DFT results

DFT-PBEsol predicts that As at the Bi position in BiAuSr (P63/mmc) (1 out of 8) has a substitution energy of -0.4 eV.
DFT-PBEsol gives the (010) surface plane of In2AgAu2 (Pmmn) (9.3-Å-thick slab) (remark: doubtful) a density of states within about 0.2 eV of the Fermi energy of 0.274 states/eV per atom.
r2SCAN+rVV10 predicts that Sc at the Ta position in tantalum disilicide (P3112) (1 out of 9) (remark: doubtful: it includes the strain energy of another functional's geometry) has a substitution energy of 0.2 eV.
DFT (LDA) predicts that the (110) surface plane of Ga4Mn5V (P4/mmm) (6.0-Å-thick slab) (remark: doubtful) has a workfunction of 4.8 eV.
DFT-HSE06 gives the (11-20) surface plane of AlGa2B2As5 (R3m) (3.7-Å-thick slab) (remark: doubtful: it includes the strain energy of another functional's geometry) a surface energy of 0.4 J/m^2.
DFT-PBEsol predicts that the (110) surface of VRh8 (I4/mmm) (11.3 Å film) has a workfunction of 5.0 eV.
DFT-r2SCAN gives Mg at the Fe position in FeFr3F6 (Fm-3m) (1 out of 4) a total magnetization of the cell of 14 μB and a maximum local spin moment of 3.929 μB.
optB86b-vdW gives a neutral C interstitial defect in Rh6HfSb (P4/mmm) (supercell of 32 atoms) a density of states within about 0.4 eV of the Fermi energy of 0.689 states/eV per atom.
DFT-r2SCAN predicts that Zn at the Co position in NiCoY2B2N2 (P-4m2) (1 out of 4) has a substitution energy of 1.0 eV.
DFT-r2SCAN gives Al4Pt3TiY2 (P-4m2) a density of states within about 0.4 eV of the Fermi energy of 0.642 states/eV per atom.
DFT-HSE06 predicts that As substituting for In in PdIn (Pm-3m) (1 in 16) has a density of states within about 0.4 eV of the Fermi energy of 0.269 states/eV per atom.
DFT-PBEsol gives Ca at the Nd position in Ni2NdP2 (I4/mmm) (1 out of 5) a degree of spin polarisation around E_F of 65.36 %, a total magnetization of the cell of 12.4 μB and a maximum local spin moment of 3.069 μB.
DFT-r2SCAN gives a (10-10)-oriented film of Cr2W (approx. thickness 8 Å, Mo instead of the outermost Cr) a workfunction of 4.4 eV.
DFT-r2SCAN predicts that the (010) surface plane of CuAgO2 (P21/c) (8.2-Å-thick slab) has an average distance from each atom to its closest neighbor of 1.891 Å, a slab thickness between the outermost nuclei of 7.516 Å and a min. internuclear distance of 1.747 Å.
DFT-r2SCAN gives a neutral C vacancy (site 8 of 8) in W3Si5C8 (Pm) (supercell of 64 atoms) a density of states within about 0.4 eV of the Fermi energy of 0.320 states/eV per atom.
DFT-PBEsol gives Li6Sn2SiF18 (P3) an average volume per atom of 11 A^3/atom.
DFT-HSE06 predicts that AlAgY (P-6m2) has a density of states within about 0.4 eV of the Fermi energy of 0.409 states/eV per atom.
rev-vdW-DF2 predicts that the (001) surface plane of lithium superoxide (Pa-3) (4.8-Å-thick slab) has a workfunction of 5.6 eV.
PET-OMat-S (machine-learned potential) gives Ru2IrRhCo (C2/c) a ΔH_f of 0.1 eV per atom.
DFT (LDA) gives Mo2MgCaO8 (P422) (remark: doubtful: it includes the strain energy of another functional's geometry) a ΔH_f of -2.7 eV per atom.
HSEsol gives a neutral Sn-on-Cu antisite defect in Sn4In2CuAu (P3m1) (supercell of 32 atoms) a density of states within about 0.4 eV of the Fermi energy of 0.361 states/eV per atom.
DFT-HSE06 gives a (111)-oriented film of tantalum dihydride (approx. thickness 10 Å, N instead of the outermost H) a calculated band gap of 0.0 eV.
DFT (LDA) gives Pt at the Pd position (site 1 of 3) in Pd5Ca6 (C2/m) (1 out of 15) a density of states within about 0.4 eV of the Fermi energy of 0.386 states/eV per atom.
optB88-vdW gives the (10-10) surface of Ta2RuAl3 (P63/mmc) (4.4 Å film) (remark: doubtful: it includes the strain energy of another functional's geometry) a surface energy of 2.1 J/m^2.
HSEsol gives a (110)-oriented film of MoNb4 (slab thickness ca. 10 Å, Miller indices {310} referred to the underlying cubic lattice) a density of states within about 0.2 eV of the Fermi energy of 0.778 states/eV per atom.
DFT-PBEsol gives Ta substituting for Zr in Hf3ZrBi2P2 (P3m1) (1 in 4) a density of states within about 0.4 eV of the Fermi energy of 0.285 states/eV per atom.
DFT-r2SCAN predicts that the (100) surface plane of SnBa3Cl2 (Immm) (9.5-Å-thick slab) has a density of states within about 0.2 eV of the Fermi energy of 0.168 states/eV per atom.
rVV10 predicts that NbMoS2Se2 (Imm2) has a density of states within about 0.4 eV of the Fermi energy of 0.404 states/eV per atom.
rev-vdW-DF2 gives Li at the Ti position (12-fold site) in Ti5Se4 (I4/m) (with 4% lithium) a density of states within about 0.4 eV of the Fermi energy of 0.774 states/eV per atom.
SOGGA gives the (11-20) surface plane of Cu2PtRh (R3m) (8.0-Å-thick slab) a calculated band gap of 0.0 eV.
DFT-PBEsol predicts that the (100) surface of RuN2 (Pnnm) (8.1 Å film) has a calculated band gap of 0.0 eV.
DFT-r2SCAN predicts that the (10-10) surface plane of PbHgEu (P63mc) (17.2-Å-thick slab) (remark: doubtful: the average over energy may be far from the value at the Fermi level itself, and can even change the other way) has a density of states within about 0.2 eV of the Fermi energy of 1.121 states/eV per atom and a degree of spin polarisation around E_F of 81.05 %.